Compound; Case; Functional; Remark; ⟨d_NN⟩ around Pb [Å]; Magnitude of the Pb off-centring from the lattice site [Å]; avg. NN bond length of the replaced host atom (undoped) [Å]
3C-SiC (F-43m) containing 1.5×10²¹ cm⁻³ of substitutional Pb_C (3.12% of the C sublattice); neutral dopants in a periodic supercell, lattice constants fixed at the undoped r2SCAN values, -43m site symmetry; r2SCAN; not checked against measurements; 2.299; 0.00; 1.887